First-principles data

[r2SCAN] FeCoNi6 (space group Cmcm): density = 9.031 g/cm³, mean distance to the nearest neighbour = 2.452 Å, lattice constant a = 4.951 Å, lattice constant b = 14.02 Å, lattice constant c = 4.948 Å, mean distance from Co to its 12 nearest neighbours = 2.472 Å
[r2SCAN+SOC] Ga₂PSb (space group P1), neutral Ga antisite on the Sb site (site 1 of 2), 32-atom cell, from the pure elements (remark: doubtful: it includes the strain energy of another functional's geometry): defect formation energy = 1.34 eV
[HSE06] La₃IrAu (space group Cmcm), (110) facet, 11.9 Å film: calculated band gap = 0.00 eV
[HSE06] Pb₇S₄Se₃ (space group C2/m), P substituting for Se (site 2 of 2), 1 in 9: substitution energy = 2.07 eV
[PBEsol] Cs₂Zn₂STe₂ (space group C2/m), (110) facet, 8.2 Å film: surface energy = 0.21 J/m²
[r2SCAN+rVV10] TiCr₂TeS₅ (space group Cm): net moment = 0.54 μB per atom
[HSE06] Sc₆InGa (space group P4/mmm), Sn substituting for Ga, 1 in 4 (remark: doubtful: it includes the strain energy of another functional's geometry): substitution energy = -0.41 eV
[Hartree-Fock] LiAlSnSe₄ (space group Imma): onset of strong absorption (10 per μm) = 6.650 eV, reflectance at 589 nm = 12.48 %, refractive index at 589 nm = 2.093, extinction coefficient at 589 nm = 0.000, refractive index at 193 nm = 2.568, extinction coefficient at 193 nm = 0.006
[r2SCAN] HfTi₄NbN₆ (space group Pm), Sn substituting for Ti (site 4 of 4), 1 in 8: density of states within about 0.4 eV of the Fermi level = 0.391 states/eV per atom
[LDA] TlGe₃SbTe₅ (space group Cm), I substituting for Te (site 3 of 5), 1 in 15 (remark: doubtful: it includes the strain energy of another functional's geometry): substitution energy = -0.16 eV
[HSE06] MgPdNiIn (space group F-43m), Cu substituting for Pd, 12.5% Cu: density of states within about 0.4 eV of the Fermi level = 0.337 states/eV per atom
[HSE06] Sb₄SiSe₂S₆ (space group R3m): calculated band gap = 1.41 eV
[PBEsol] Ca₄Sb₂N (space group I4/mmm), (100) facet, 4.7 Å film: surface energy = 0.73 J/m²
[PBEsol] NpIn3 (space group Pm-3m), Y substituting for Np, 1 in 8: lattice constant a = 4.551 Å, mean distance from the doped site to its 12 nearest neighbours = 3.235 Å, change in volume per atom = 0.241 %
[r2SCAN+D3(BJ)-ATM+SOC] FrNa₂Bi (space group Pmmn), (100) facet, 8.2 Å film: surface energy = 0.39 J/m²
[r2SCAN+rVV10] Ba₂IrO₄ (space group I4/mmm): density of states within about 0.2 eV of the Fermi level = 0.517 states/eV per atom